Calculated properties

MgZn2F6 (space group P-31m) by SevenNet-l3i5+D3(BJ) (machine-learned potential) => elastic constant C44 52.63 GPa, VRH Poisson's ratio 0.315, isotropic aggregate VP 5.824 km/s, transverse elastic wave velocity in the polycrystal 3.028 km/s, Debye temperature from elastic wave velocities 447.7 K
V2TaSn (space group Cmcm), -2.25% isotropic strain within the (001) plane by PET-OMat-S (machine-learned potential) => minimum optical phonon frequency ω_min at the Γ point (imaginary modes negative) 85.66 cm⁻¹